Computed values

cesium sodium lithium fluoride CsNaLiF3 (I4mm)
functional: r²SCAN
remark: doubtful: the cell and its end members may not have kept one structure
CsNa2F3–CsLi2F3 mixing energy (Immm endmembers as reference): 9.127 meV/atom